{"formula": "bcc Mo(110) / 1 atomic plane of hcp Ru(0001) / bcc Mo(110) junction", "case": "written from the bottom layer up, lattice-matched with 14:15:14 surface cells, strains up to 1.8%, close-packed rows misoriented by 11° at the lower interface and 11° at the upper", "xc": "DFT (r2SCAN)", "remark": "an idealized interface; a layer is distorted or partly rebuilt", "areal Bader charge density of the bottom Mo [e/nm²]": 3.4, "net Bader charge per unit area of the Ru [e/nm²]": -6.7, "net sheet charge density of the upper Mo (Bader partitioning) [e/nm²]": 3.4}